DFT results

GaAs (110) slab with every top Ga bonded to one OH and every top As to one H, etch step *Ga + *OH + HF(g) + NH3(g) → *Ga-F + H2O(g) + NH3(g) (HF turning OH into H2O, with NH3 as the proton's relay), 1.35 nm² surface cell by rev-vdW-DF2//r²SCAN+rVV10 (remark: not checked against measurements; a lower path may exist; the surface is metastable, as it has a lower form) -> activation barrier (from the adsorbed state) 0.22 eV, transition-state energy (relative to the separated reactants) -1.10 eV, reverse barrier (from the adsorbed products) 0.37 eV, overall barrier (largest rise from any state to a later one, desorption included) 1.09 eV